[scalar-relativistic CCSD(T)] isolated system of one neutral lithium atom and one neutral chromium atom, ΔE = E_pair − ΣE_atom, lowest electronic state identified (remark: not checked against measurements): pair interaction energy at an interatomic distance of 0.3 Å = 700.5 eV, pair interaction energy at an interatomic distance of 0.35 Å = 477.5 eV, pair interaction energy at an interatomic distance of 0.4 Å = 336.8 eV, pair interaction energy at an interatomic distance of 0.45 Å = 245.5 eV, pair interaction energy at an interatomic distance of 0.5 Å = 184.2 eV, pair interaction energy at an interatomic distance of 0.6 Å = 110.5 eV
[scalar-relativistic LDA] isolated system of one neutral yttrium atom and one neutral lead atom, ΔE = E_pair − ΣE_atom, lowest electronic state identified (remark: not checked against measurements; lacks spin-orbit coupling, which matters here): pair interaction energy at an interatomic distance of 1.1 Å = 185.1 eV, pair interaction energy at an interatomic distance of 1.2 Å = 123.5 eV, pair interaction energy at an interatomic distance of 1.3 Å = 83.46 eV, pair interaction energy at an interatomic distance of 1.4 Å = 56.75 eV, pair interaction energy at an interatomic distance of 1.5 Å = 38.21 eV, pair interaction energy at an interatomic distance of 1.6 Å = 25.43 eV
[scalar-relativistic r²SCAN] isolated neutral Fe–Fe diatomic system, ΔE = E_pair − ΣE_atom, lowest electronic state identified (remark: not checked against measurements): pair interaction energy at an interatomic distance of 0.25 Å = 7369.0 eV, pair interaction energy at an interatomic distance of 0.3 Å = 4737.1 eV, pair interaction energy at an interatomic distance of 0.35 Å = 3215.8 eV, pair interaction energy at an interatomic distance of 0.4 Å = 2280.4 eV, pair interaction energy at an interatomic distance of 0.45 Å = 1595.4 eV, pair interaction energy at an interatomic distance of 0.5 Å = 1107.8 eV
[scalar-relativistic Hartree-Fock] isolated system of one neutral germanium atom and one neutral iodine atom, ΔE = E_pair − ΣE_atom, lowest electronic state identified (remark: not checked against measurements): pair interaction energy at an interatomic distance of 1.3 Å = 57.57 eV, pair interaction energy at an interatomic distance of 1.4 Å = 39.04 eV, pair interaction energy at an interatomic distance of 1.5 Å = 26.22 eV, pair interaction energy at an interatomic distance of 1.6 Å = 17.24 eV, pair interaction energy at an interatomic distance of 1.8 Å = 6.555 eV, pair interaction energy at an interatomic distance of 2 Å = 1.456 eV
[scalar-relativistic PBE0] isolated system of one neutral manganese atom and one neutral gallium atom, ΔE = E_pair − ΣE_atom, lowest electronic state identified (remark: not checked against measurements): pair interaction energy at an interatomic distance of 1.2 Å = 39.73 eV, pair interaction energy at an interatomic distance of 1.3 Å = 25.27 eV, pair interaction energy at an interatomic distance of 1.4 Å = 16.16 eV, pair interaction energy at an interatomic distance of 1.5 Å = 10.32 eV, pair interaction energy at an interatomic distance of 1.6 Å = 6.514 eV, pair interaction energy at an interatomic distance of 1.8 Å = 2.398 eV
[scalar-relativistic Hartree-Fock] isolated system of one neutral molybdenum atom and one neutral xenon atom, ΔE = E_pair − ΣE_atom, lowest electronic state identified (remark: not checked against measurements): pair interaction energy at an interatomic distance of 2.4 Å = 2.464 eV, pair interaction energy at an interatomic distance of 2.6 Å = 1.403 eV, pair interaction energy at an interatomic distance of 2.8 Å = 0.848 eV, pair interaction energy at an interatomic distance of 3 Å = 0.541 eV, pair interaction energy at an interatomic distance of 3.25 Å = 0.326 eV, pair interaction energy at an interatomic distance of 3.5 Å = 0.202 eV
[scalar-relativistic LDA] isolated system of one neutral oxygen atom and one neutral lead atom, ΔE = E_pair − ΣE_atom, lowest electronic state identified (remark: not checked against measurements): pair interaction energy at an interatomic distance of 0.2 Å = 10287.1 eV, pair interaction energy at an interatomic distance of 0.25 Å = 6393.0 eV, pair interaction energy at an interatomic distance of 0.3 Å = 4135.3 eV, pair interaction energy at an interatomic distance of 0.35 Å = 2789.5 eV, pair interaction energy at an interatomic distance of 0.4 Å = 1956.5 eV, pair interaction energy at an interatomic distance of 0.45 Å = 1411.1 eV
[scalar-relativistic MP2] isolated system of one neutral tin atom and one neutral iodine atom, ΔE = E_pair − ΣE_atom, lowest electronic state identified (remark: not checked against measurements): pair interaction energy at an interatomic distance of 0.9 Å = 486.8 eV, pair interaction energy at an interatomic distance of 1 Å = 309.4 eV, pair interaction energy at an interatomic distance of 1.1 Å = 198.7 eV, pair interaction energy at an interatomic distance of 1.2 Å = 130.0 eV, pair interaction energy at an interatomic distance of 1.3 Å = 86.61 eV, pair interaction energy at an interatomic distance of 1.4 Å = 58.33 eV
[scalar-relativistic PBE0] isolated system of one neutral arsenic atom and one neutral yttrium atom, ΔE = E_pair − ΣE_atom, lowest electronic state identified (remark: not checked against measurements): pair interaction energy at an interatomic distance of 0.7 Å = 625.3 eV, pair interaction energy at an interatomic distance of 0.8 Å = 379.0 eV, pair interaction energy at an interatomic distance of 0.9 Å = 242.2 eV, pair interaction energy at an interatomic distance of 1 Å = 159.2 eV, pair interaction energy at an interatomic distance of 1.1 Å = 105.6 eV, pair interaction energy at an interatomic distance of 1.2 Å = 70.02 eV
[scalar-relativistic ωB97M-V] an isolated pair of neutral He and Ta atoms, lowest electronic state found, relative to the separate atoms (remark: not checked against measurements): pair interaction energy at an interatomic distance of 0.35 Å = 664.9 eV, pair interaction energy at an interatomic distance of 0.4 Å = 470.2 eV, pair interaction energy at an interatomic distance of 0.45 Å = 339.4 eV, pair interaction energy at an interatomic distance of 0.5 Å = 249.1 eV
[scalar-relativistic LDA] isolated system of one neutral tin atom and one neutral mercury atom, ΔE = E_pair − ΣE_atom, lowest electronic state identified (remark: not checked against measurements): pair interaction energy at an interatomic distance of 0.4 Å = 8657.7 eV, pair interaction energy at an interatomic distance of 0.45 Å = 6044.0 eV, pair interaction energy at an interatomic distance of 0.5 Å = 4369.5 eV, pair interaction energy at an interatomic distance of 0.6 Å = 2451.0 eV, pair interaction energy at an interatomic distance of 0.7 Å = 1416.5 eV, pair interaction energy at an interatomic distance of 0.8 Å = 842.3 eV
[scalar-relativistic MP2] isolated system of one neutral hafnium atom and one neutral bismuth atom, ΔE = E_pair − ΣE_atom, lowest electronic state identified (remark: not checked against measurements; lacks spin-orbit coupling, which matters here): pair interaction energy at an interatomic distance of 2 Å = 3.010 eV, pair interaction energy at an interatomic distance of 2.2 Å = -0.775 eV, pair interaction energy at an interatomic distance of 2.4 Å = -1.925 eV
[scalar-relativistic CCSD(T)] isolated system of one neutral zinc atom and one neutral rhodium atom, ΔE = E_pair − ΣE_atom, lowest electronic state identified (remark: not checked against measurements): pair interaction energy at an interatomic distance of 1.3 Å = 34.98 eV, pair interaction energy at an interatomic distance of 1.4 Å = 21.84 eV, pair interaction energy at an interatomic distance of 1.5 Å = 13.48 eV, pair interaction energy at an interatomic distance of 1.6 Å = 8.128 eV, pair interaction energy at an interatomic distance of 1.8 Å = 2.150 eV, pair interaction energy at an interatomic distance of 2 Å = -0.177 eV
[scalar-relativistic MP2] isolated system of one neutral silicon atom and one neutral gallium atom, ΔE = E_pair − ΣE_atom, lowest electronic state identified (remark: not checked against measurements): pair interaction energy at an interatomic distance of 0.2 Å = 8280.1 eV, pair interaction energy at an interatomic distance of 0.25 Å = 5188.8 eV, pair interaction energy at an interatomic distance of 0.3 Å = 3391.5 eV, pair interaction energy at an interatomic distance of 0.35 Å = 2286.8 eV, pair interaction energy at an interatomic distance of 0.4 Å = 1592.1 eV, pair interaction energy at an interatomic distance of 0.45 Å = 1147.6 eV
[scalar-relativistic LDA] isolated system of one neutral hydrogen atom and one neutral calcium atom, ΔE = E_pair − ΣE_atom, lowest electronic state identified (remark: not checked against measurements): pair interaction energy at an interatomic distance of 1.2 Å = 2.131 eV, pair interaction energy at an interatomic distance of 1.3 Å = 0.680 eV, pair interaction energy at an interatomic distance of 1.4 Å = -0.366 eV, pair interaction energy at an interatomic distance of 1.5 Å = -1.101 eV
[scalar-relativistic ωB97M-V] isolated system of one neutral gallium atom and one neutral rhodium atom, ΔE = E_pair − ΣE_atom, lowest electronic state identified (remark: not checked against measurements): pair interaction energy at an interatomic distance of 0.3 Å = 8752.3 eV, pair interaction energy at an interatomic distance of 0.35 Å = 5863.7 eV, pair interaction energy at an interatomic distance of 0.4 Å = 4069.3 eV, pair interaction energy at an interatomic distance of 0.45 Å = 2935.7 eV, pair interaction energy at an interatomic distance of 0.5 Å = 2124.2 eV, pair interaction energy at an interatomic distance of 0.6 Å = 1109.2 eV
[scalar-relativistic PBE0] isolated system of one neutral krypton atom and one neutral tungsten atom, ΔE = E_pair − ΣE_atom, lowest electronic state identified (remark: not checked against measurements; lacks spin-orbit coupling, which matters here): pair interaction energy at an interatomic distance of 3 Å = 0.141 eV, pair interaction energy at an interatomic distance of 3.25 Å = 0.059 eV
[scalar-relativistic r²SCAN] isolated system of one neutral nitrogen atom and one neutral magnesium atom, ΔE = E_pair − ΣE_atom, lowest electronic state identified (remark: not checked against measurements): pair interaction energy at an interatomic distance of 0.3 Å = 917.2 eV, pair interaction energy at an interatomic distance of 0.35 Å = 640.4 eV, pair interaction energy at an interatomic distance of 0.4 Å = 454.5 eV, pair interaction energy at an interatomic distance of 0.45 Å = 327.8 eV, pair interaction energy at an interatomic distance of 0.5 Å = 240.2 eV, pair interaction energy at an interatomic distance of 0.6 Å = 135.5 eV
[scalar-relativistic ωB97M-V] an isolated pair of neutral Kr and Ru atoms, lowest electronic state found, relative to the separate atoms (remark: not checked against measurements): pair interaction energy at an interatomic distance of 0.3 Å = 9728.6 eV, pair interaction energy at an interatomic distance of 0.4 Å = 4607.8 eV, pair interaction energy at an interatomic distance of 0.45 Å = 3298.4 eV, pair interaction energy at an interatomic distance of 0.5 Å = 2349.4 eV, pair interaction energy at an interatomic distance of 0.6 Å = 1285.8 eV, pair interaction energy at an interatomic distance of 0.7 Å = 767.0 eV
[scalar-relativistic MP2] isolated system of one neutral rhodium atom and one neutral rhenium atom, ΔE = E_pair − ΣE_atom, lowest electronic state identified (remark: not checked against measurements): pair interaction energy at an interatomic distance of 0.4 Å = 7629.7 eV
[scalar-relativistic r²SCAN] isolated system of one neutral lithium atom and one neutral zinc atom, ΔE = E_pair − ΣE_atom, lowest electronic state identified (remark: not checked against measurements): pair interaction energy at an interatomic distance of 0.3 Å = 749.9 eV, pair interaction energy at an interatomic distance of 0.35 Å = 512.6 eV, pair interaction energy at an interatomic distance of 0.4 Å = 366.2 eV, pair interaction energy at an interatomic distance of 0.45 Å = 270.7 eV, pair interaction energy at an interatomic distance of 0.5 Å = 204.6 eV, pair interaction energy at an interatomic distance of 0.6 Å = 120.4 eV
[scalar-relativistic r²SCAN] an isolated pair of neutral Ga and Mo atoms, lowest electronic state found, relative to the separate atoms (remark: not checked against measurements): pair interaction energy at an interatomic distance of 0.7 Å = 600.3 eV, pair interaction energy at an interatomic distance of 0.8 Å = 356.8 eV, pair interaction energy at an interatomic distance of 0.9 Å = 222.8 eV, pair interaction energy at an interatomic distance of 1 Å = 142.5 eV, pair interaction energy at an interatomic distance of 1.1 Å = 92.05 eV, pair interaction energy at an interatomic distance of 1.2 Å = 59.87 eV
[scalar-relativistic LDA] isolated system of one neutral fluorine atom and one neutral cesium atom, ΔE = E_pair − ΣE_atom, lowest electronic state identified (remark: not checked against measurements): pair interaction energy at an interatomic distance of 1.8 Å = -4.141 eV, pair interaction energy at an interatomic distance of 2 Å = -5.659 eV
[scalar-relativistic r²SCAN] isolated system of one neutral palladium atom and one neutral iridium atom, ΔE = E_pair − ΣE_atom, lowest electronic state identified (remark: not checked against measurements): pair interaction energy at an interatomic distance of 0.4 Å = 7933.1 eV, pair interaction energy at an interatomic distance of 0.45 Å = 5492.8 eV, pair interaction energy at an interatomic distance of 0.5 Å = 3903.7 eV, pair interaction energy at an interatomic distance of 0.6 Å = 2125.1 eV, pair interaction energy at an interatomic distance of 0.7 Å = 1217.6 eV, pair interaction energy at an interatomic distance of 0.8 Å = 707.2 eV